Calculations on Mn at the coincidence interface of Ir(111) with Ta-terminated WC-type TaN(0001) (one solute atom per 1.02 nm², matched at 16:13 surface cells, rotated by 13.9°, TaN strained by 2.7% and 2.7%) with DFT (PBEsol) (remark: the same calculation in r2SCAN missed its lab check; an idealized interface, with no sites tried inside the TaN; the conductor would break within itself first) yield a Rice-Wang change in the work of separation per solute atom (negative if embrittling) (solute on the Ir fracture surface) of 0.11 eV.
Calculations on Ta at the Σ9 (114)[1-10] symmetric tilt grain boundary in fcc Ir (one solute atom per 1.25 nm²) with r2SCAN meta-GGA (remark: only its sign was checked against measurements; the parted cell's thin grains changed as it relaxed) yield a Rice-Wang change in the work of separation per solute atom (negative if embrittling) (solute left where the cleavage finds it) of 0.69 eV and a change in the work of separation per area (solute left where the cleavage finds it) of 0.09 J/m².
Calculations on sulfur at the (20-21)[1-210] symmetric tilt grain boundary in hcp ruthenium (one solute atom per 0.72 nm²) with RPBE (remark: only its sign in r2SCAN was checked against measurements) yield a Rice-Wang change in the work of separation per solute atom (negative if embrittling) (solute left where the cleavage finds it) of -2.47 eV.
With RPBE, we obtain for Mn substituting for Al at the Σ3 (112)[1-10] symmetric tilt grain boundary in CsCl-type IrAl (one solute atom per 0.88 nm²) (remark: not checked against measurements) a Rice-Wang change in the work of separation per solute atom (negative if embrittling) (solute at its most stable site on either fracture surface) of 0.40 eV.